First-principles data

Crystal, Symmetry, Functional, Calculated band gap [eV]
Pb5Se6Sn, C2/m, r²SCAN, 0.40